- WCl5 adsorbed on the clean Mo(110) surface, molecular adsorption, coverage 0.89 nm⁻²: r2SCAN+rVV10 (remark: at best metastable, as a reacted form is lower in r2SCAN+rVV10) shortest adsorbate–surface Cl–Mo distance 2.42 Å, shortest adsorbate–surface W–Mo distance 2.59 Å, largest change in d(W–Cl) from the free to the adsorbed molecule 0.236 Å
- an isolated pair of neutral Cu and Cd atoms, lowest electronic state found, relative to the separate atoms: scalar-relativistic CCSD(T) (remark: not checked against measurements) interatomic potential at 0.8 Å 385.8 eV, interatomic potential at 0.9 Å 243.4 eV, interatomic potential at 1 Å 156.0 eV, interatomic potential at 1.1 Å 100.6 eV, interatomic potential at 1.2 Å 64.20 eV, interatomic potential at 1.3 Å 40.60 eV
- aqueous cleavage of the Si-B bond of SiH2(OH)-BH3⁻ (a cluster model of boron-doped silicon) by HF2⁻, direct mechanism with no adduct intermediate, 3 additional explicit waters, etchant concentration 1 mol/L: DLPNO-CCSD(T)/CBS//B3LYP-D4 plus ωB97M-V/SMD solvation (remark: this method missed its lab check; continuum solvation is poor at so high a charge) largest free energy barrier at 25 °C measured from the reactants or any preceding minimum 122.1 kJ/mol, common logarithm of the transition-state theory (TST) rate per bond per second in 1 molar etchant at 25 °C -8.6
- additional N atom in a-TaN, mean over sampled cells, zero-point vibrations neglected: DFT (r2SCAN) (remark: not checked against measurements; the glass itself settled at a site, which makes this unsure; a most stable site has a host atom moved to another place, and a lower one may have been missed; exchange with the host's own atoms wasn't searched, and may be easier; for H in metallic glasses such barriers are mostly above the measured ones; a learned potential made the glass) activation energy for diffusion 3.12 eV
- Ge(100)-(2×1), with one H on each dimer atom, etch step (*Ge)2(*GeH)GeH + CF2(g) → (*Ge)(*GeH)GeH-CF2-*Ge (CF2 inserting into the Ge-Ge back bond), 1.28 nm² cell: RPBE//r2SCAN+rVV10 (remark: not checked against measurements) pre-reaction adsorption energy (negative = favorable) 0.22 eV, energy of the product state with respect to the non-interacting reactants -0.65 eV
- polar Pca2₁ phase of HfO2 with 3.12 cat.% Al and F on 1.56% of anion sites, zero external stress, one Hf31AlO63F SQS supercell, one domain, index 1 for the long axis and 3 for the polar axis, pointing along P relative to fluorite: DFT (PBEsol) (remark: not checked against measurements) elastic stiffness constant C44 88 GPa, elastic stiffness constant C55 86 GPa, elastic stiffness constant C66 125 GPa
- oxygen vacancy in amorphous mixed In–Ga oxide, metal ratio In:Ga = 1:5, average over samples: DD-PBE0 + transition-state theory with r2SCAN prefactors (remark: a learned potential made the glass; not checked against measurements) base-10 logarithm of the defect diffusivity in cm²/s at 100 °C in the +2 charge state -22.6, base-10 logarithm of the defect diffusivity in cm²/s at 200 °C in the +2 charge state -18.1, base-10 logarithm of the defect diffusivity in cm²/s at 300 °C in the +2 charge state -15.2, base-10 logarithm of the defect diffusivity in cm²/s at 400 °C in the +2 charge state -13.2
- (0001)-oriented α-Al2O3 with its surface hydroxylated to 15.3 bridging OH per nm², intact adsorbed acetylacetone (enol), coverage 0.73 × 10¹⁴ cm⁻²: r2SCAN on r2SCAN+rVV10 geometries ΔE_vac relative to the adsorbate-free surface -0.04 eV